First-principles data

compound; case; theory; remark; result
α-cristobalite SiO2(101) with 4.9 single silanols per nm²; reaction O-H* + Hf(MeCp)2Me(OMe) → O-Hf(MeCp)2(OMe)* + CH4 (Hf(MeCp)2Me(OMe) = methoxo(methyl)bis(methylcyclopentadienyl)hafnium), 1.63 nm² cell; rev-vdW-DF2//r2SCAN+rVV10; r2SCAN+rVV10 missed its lab check on barriers; "activation energy from the adsorbed state 0.91 eV; ΔETS (vs. separated reactants) -0.09 eV"
clean (100) surface of TiN; "reaction [C2H5S]* + Ru(tmm)(CO)3 → [C2H5S]Ru(tmm)(CO)2* + CO (Ru(tmm)(CO)3 = tricarbonyl(trimethylenemethane)ruthenium) at a full inhibitor layer of diethyl sulfide (bound by Et2S → C2H5S* + C2H5*; 2.2 per nm²), less one molecule per cell,, 1.78 nm² cell, gas at 10 Pa"; transition-state theory on rev-vdW-DF2//r2SCAN+rVV10; "not checked against measurements; a spectator ligand has slipped on or left its metal; an unconfirmed saddle; the top may be a constrained point on the way into the layer; with estimated vibrations"; log10 of the forward rate constant from the adsorbed state (s⁻¹) at 250 °C -2.4
amorphous HfO₂ surface bearing 6.7 OH groups per nm²; "reaction O-H* + ZrCp(NMe2)3 → O-Zr(C5H5)(NMe2)2* + HNMe2 (ZrCp(NMe2)3 = (cyclopentadienyl)tris(dimethylamido)zirconium) at a full inhibitor layer of butanethiol (bound by BuSH + OH* → C4H9S* + H2O; 3.3 per nm²), 1.19 nm² cell, gas at 10 Pa"; transition-state theory on r2SCAN+rVV10; "not checked against measurements; a surface atom is drawn up, over an unknown barrier; from a constrained structure, not a true saddle; one patch of a glass that a learned potential made; with estimated vibrations"; "log10 of the forward prefactor in s⁻¹ at 250 °C, with the adsorbed state as the initial state 9.7; log10 of the forward rate constant from the adsorbed state (s⁻¹) at 250 °C -6.0"
bare Ru(0001); tris(acetylacetonato)iridium adsorbed, 1.57 nm² cell; r2SCAN+rVV10; "crowded by its periodic images; the adsorbed molecule has a nearly broken bond"; energy change on adsorption of the intact molecule (negative if bound) -4.49 eV
bare copper(111); "reaction HfCp2Me2 → C12H15Hf* + H* (by C-H scission; HfCp2Me2 = bis(cyclopentadienyl)dimethylhafnium), 0.88 nm² cell, gas at 10 Pa"; transition-state theory on optB88-vdW//r2SCAN+rVV10; "r2SCAN+rVV10 missed its lab check on sticking probabilities; assumes that the H is carried off"; "log10 of the net rate per site in s⁻¹ at 150 °C, ignoring competing reactions -5.3; log10 of the net rate per site in s⁻¹ at 250 °C, ignoring competing reactions -4.4; log10 of the net rate per site in s⁻¹ at 350 °C, ignoring competing reactions -3.8; log10 of the net rate per site in s⁻¹ at 450 °C, ignoring competing reactions -3.3"
bare tungsten(110); "reaction HfCp(NMe2)3 → C11H22HfN3* + H* (by C-H scission; HfCp(NMe2)3 = (cyclopentadienyl)tris(dimethylamido)hafnium) at a full inhibitor layer of butanethiol (bound by BuSH → C4H9S* + ½ H2; 6.1 per nm²), 1.48 nm² cell, gas at 10 Pa"; transition-state theory on rev-vdW-DF2//r2SCAN+rVV10; "not checked against measurements; from a constrained structure, not a true saddle; with estimated vibrations"; "Arrhenius activation energy Ea with the adsorbed state as initial state, T = 250 °C 8.78 eV; log10 of the forward rate constant from the adsorbed state (s⁻¹) at 250 °C -76.4; log10 of the reactive uptake coefficient at 250 °C -92.0"